| crystal | space group | method | remark | B/G | longitudinal sound velocity [km/s] | sound velocity v$_T$ (shear mode) [km/s] | average speed of sound [km/s] | θ$_D$ [K] | minimum lattice thermal conductivity κ$_{min}$ [W/mK] |
|---|---|---|---|---|---|---|---|---|---|
| GdVO3 | Pc | r2SCAN+U | - | 2.12 | 5.51 | 2.96 | 3.31 | 430 | 1.2 |
| SmTl$_9$Te$_6$ | I4/m | r2SCAN+rVV10 | - | 1.92 | 2.44 | 1.35 | 1.51 | 140 | 0.28 |
| Ga$_2$Na$_2$GeSe$_6$ | Fdd2 | r2SCAN+rVV10 | - | 3.04 | 3.08 | 1.47 | 1.66 | 165 | 0.38 |
| TiC$_2$O$_6$ | P2$_1$/c | DFT (r2SCAN) | - | 1.36 | 5.22 | 3.18 | 3.51 | 461 | 1.3 |
| ThAsTe | P4/nmm | r2SCAN+rVV10 | metallic, and in good metals electrons carry most of the heat | 2.10 | 3.89 | 2.10 | 2.35 | 232 | 0.50 |
| TaYGe | I4/mmm | DFT (r2SCAN) | metallic, and in good metals electrons carry most of the heat | 1.87 | 4.53 | 2.53 | 2.82 | 303 | 0.70 |
| Bi$_2$Ga$_3$Ba$_2$ | C2/m | r2SCAN+rVV10 | metallic, and in good metals electrons carry most of the heat | 2.02 | 2.87 | 1.57 | 1.75 | 165 | 0.34 |
| NiLaSb | P6$_3$/mmc | DFT (r2SCAN) | metallic, and in good metals electrons carry most of the heat | 2.55 | 4.24 | 2.15 | 2.41 | 250 | 0.57 |
| beta-HfF$_4$ | - | DFT (r2SCAN) | - | 1.71 | 6.14 | 3.52 | 3.91 | 508 | 1.4 |
| Ga$_2$NiY$_2$ | C2/m | DFT (r2SCAN) | metallic, and in good metals electrons carry most of the heat | 2.14 | 4.73 | 2.54 | 2.83 | 309 | 0.73 |
| YSc(BO3)2 | R-3 | DFT (r2SCAN) | - | 2.29 | 8.16 | 4.28 | 4.79 | 643 | 1.9 |
| Nb$_2$TaO$_6$ | P4$_2$/mnm | DFT (r2SCAN) | - | 2.30 | 7.31 | 3.83 | 4.29 | 560 | 1.6 |
| NbTaCAs | P6$_3$mc | DFT (r2SCAN) | metallic, and in good metals electrons carry most of the heat | 1.66 | 6.20 | 3.59 | 3.98 | 488 | 1.3 |
| GaPd$_3$Y$_4$ | Pmm2 | DFT (r2SCAN) | metallic, and in good metals electrons carry most of the heat | 3.14 | 4.18 | 1.97 | 2.22 | 234 | 0.56 |
| Mn$_5$CoS$_8$ | F$\bar{4}$3m | DFT (r2SCAN) | metallic, and in good metals electrons carry most of the heat | 3.62 | 5.03 | 2.26 | 2.55 | 290 | 0.77 |
| Sn$_2$GaPt$_9$ | P4/mmm | DFT (r2SCAN) | metallic, and in good metals electrons carry most of the heat | 3.19 | 4.23 | 1.99 | 2.24 | 266 | 0.72 |